Simulation summary

formula & space group & case & method & remark & result \\
\hline
the reaction CCHCCH2O* → CCHCCHO* + H* on Ru(10-11) & - & - & rev-vdW-DF2 & this method missed its lab check & transition-state energy relative to the adsorbed reactant 0.42 eV \\
aqueous cleavage of the Si-N bond of Si(NH2)2(OH)-NHSiH3 (a cluster model of silicon nitride) by HO2⁻ (keeping its O-O bond) & - & 3 further explicit waters, etchant at 1 mol/L, associative path & B3LYP-D4/C-PCM & this method missed its lab check; ωB97M-V's Si-N barriers are far below those from measured etch rates & ΔG at 25 °C from the lower to the upper of the two points defining the ωB97M-V barrier 43.9 kJ/mol \\
low-density amorphous InGaZnO4 (5.24 g/cm³) & - & O atom (bonded to 2 In, 1 Ga and 1 Zn; 3.73 Å from the defect) at an O vacancy holding two H (charge +2; as one H on metal and a hydroxyl; the missing O was bonded to 2 Ga and 2 Zn; nearest metals Ga at 1.8 Å, Ga at 1.9 Å, Zn at 2.6 Å, Zn at 3.4 Å and Zn at 3.6 Å) & LAK on r2SCAN geometries & such values missed their lab check; a learned potential made the glass; includes a lasting rearrangement of the glass & ¹⁷O quadrupolar coupling constant C_Q -1.79 MHz \\
CCCCC* → CCC* + C2* on Ir(111) & - & - & rev-vdW-DF2 & - & breaking C–C bond length in the transition state 2.20 Å; magnitude of the imaginary frequency at the transition state in the rigid-slab approximation 259 cm-1; net atomic Bader charges summed over the adsorbate in the transition state -1.22 e; ΔZPE‡ (forward) -0.09 eV \\
gas-phase dissociative ionization e⁻ + Ru(Me-amd)2 → Ru(Me-amd) + Me-amd⁺ (rearranged) + 2 e⁻ & - & Me-amd: N,N'-dimethylacetamidinato & B2GP-PLYP-D3(BJ)//ωB97X-D3(BJ) & not checked against measurements; a ground state's spin is unsure & thermochemical threshold Eth(0 K) 12.80 eV \\
Ga dangling bond (backed by three As) with Si in place of the Ga near the interface of Al2O3 on In0.5Ga0.5As(110) & - & 0.8 Å into the In0.5Ga0.5As from interface 2, the lower (110) face of In0.5Ga0.5As against Al2O3 & HISS & one site in one model; shallow levels aren't counted & preferred charge state in the p-type limit (Fermi level at the In0.5Ga0.5As VBM) 2 e; q(EF = E_CBM), In0.5Ga0.5As 0.00 e \\
slab model of the antipolar orthorhombic Pbca ZrO2 (100) surface (free-standing, 5 cation layers) & - & indexed on a 10.1 × 5.3 × 5.1 Å cell, bare & PBEsol on r2SCAN+rVV10 geometries & not checked against measurements & polymorph energy of the bulk from which the slab was cut, measured from the monoclinic (P21/c) bulk 41.0 meV per cation \\
amorphous multicomponent oxide with In, Ga and Zn cations in a mole ratio of 4:2:3 & - & O atom (bonded to 3 In and 1 Ga; 3.70 Å from the defect) at an O vacancy (charge 0; the missing O was bonded to 2 In and 2 Zn; nearest metals In at 2.1 Å, Zn at 2.1 Å, Zn at 2.6 Å, In at 3.2 Å and In at 3.5 Å) & LAK on r2SCAN geometries & such values missed their lab check; a learned potential made the glass; it may ionize in a larger cell; includes a lasting rearrangement of the glass; the sign means little, as η is near 1 & ¹⁷O quadrupolar coupling constant C_Q -2.09 MHz \\
copper (Cu) & Fm-3m, #225 & freestanding [100]-oriented nanowire, 0.75 nm in diameter,, 14 atoms per repeat, 300 K, current along the wire & RPBE on rescaled r2SCAN geometries & not checked against measurements & ballistic conductance at E − EF = -0.2 eV 4.17 G₀; ballistic conductance at E − EF = -0.1 eV 5.49 G₀; ballistic conductance at E − EF = +0.1 eV 7.90 G₀; ballistic conductance at E − EF = +0.2 eV 7.47 G₀ \\
pristine Mo(110) & - & Se atom (bonded to 4 Mo of the surface) of reacted H2Se (split into Se (on Mo) and 2 × H (on Mo)), coverage 0.89 per nm² & RPBE ΔSCF on r2SCAN+rVV10 geometries & its lab check passed, but had no case like this; its calibration, in a metal, may not carry over; other products may be lower & BE(Se 3d5/2) relative to the Fermi edge with single-line experimental calibration 54.06 eV \\
SiCl(CH3)2* → SiClCH3* + CH3* on Ni(111) & - & - & RPBE//rev-vdW-DF2 & - & transition-state energy relative to the adsorbed reactant 0.72 eV \\
CaAu5 & F-43m, #216 & r2SCAN structure & r2SCAN + SOC + Boltzmann transport with a constant relaxation time & the same calculation in r2SCAN missed its lab check on Hall coefficients for a constant mean free path & weak-field ordinary Hall coefficient at 295 K -5.50 ×10⁻¹⁰ m³/C \\